{"compound": "monoclinic HfO2", "space_group": "P21/c", "system": "Lu on Hf's site next to a vacancy of O, on the O site with 3 Hf neighbours at a mean 2.08 Å, net spin 1 μB at charge 0 and 0 μB at charge -1", "method": "DFT-HSE06", "remark": "such values missed their lab check", "relaxation energy (charge 0, from the geometry of charge -1) [eV]": 0.98, "Huang Rhys factor (charge 0, from the geometry of charge -1)": 31, "effective phonon energy (charge 0, along the 0/-1 configuration coordinate) [meV]": 25, "relaxation energy (charge -1, from the geometry of charge 0) [eV]": 0.93, "Huang Rhys factor (charge -1, from the geometry of charge 0)": 29, "effective phonon energy (charge -1, along the 0/-1 configuration coordinate) [meV]": 25}